When K2Pt(CN)6 in P-31m is calculated with r²SCAN, the rms displacement at 298 K (N, c) is 0.236 Å and the rms displacement at 298 K (N, perpendicular to c) is 0.223 Å.
When BaSrMgSb2 in Cmc21 is calculated with r2SCAN+rVV10, the rms displacement at 298 K (Ba, a) is 0.111 Å, the rms displacement at 298 K (Ba, b) is 0.108 Å, the rms displacement at 298 K (Ba, c) is 0.163 Å, the rms displacement at 298 K (Sr, a) is 0.102 Å, the rms displacement at 298 K (Sr, b) is 0.128 Å and the rms displacement at 298 K (Sr, c) is 0.100 Å.
When BaSiTeO6 in P312 is calculated with r²SCAN, the rms displacement at 298 K (Ba, c) is 0.073 Å, the rms displacement at 298 K (Ba, perpendicular to c) is 0.096 Å, the rms displacement at 298 K (Si, c) is 0.077 Å, the rms displacement at 298 K (Si, perpendicular to c) is 0.061 Å, the rms displacement at 298 K (Te, c) is 0.070 Å and the rms displacement at 298 K (Te, perpendicular to c) is 0.055 Å.
We ran r2SCAN+rVV10 on the silver indium gallium telluride AgInGa4Te8 in C2 and found that its rms displacement at 298 K (Ag, a) is 0.156 Å, its rms displacement at 298 K (Ag, b) is 0.153 Å, its rms displacement at 298 K (Ag, c) is 0.152 Å, its rms displacement at 298 K (In, a) is 0.118 Å, its rms displacement at 298 K (In, b) is 0.129 Å and its rms displacement at 298 K (In, c) is 0.118 Å.